* MgZnO₂ [Pmn2₁], biaxial ε_∥ = -0.8%, (001) plane: r²SCAN distance from magnesium to the furthest atom in its first coordination sphere 1.986 Å, ε_zz (z normal to the (001) plane) 1.131 %
* MgGeP₂O₈ [C2/m], +1% uniaxial deformation along [001]: r²SCAN distance from magnesium to the furthest atom in its first coordination sphere 2.238 Å, average transverse strain -0.095 %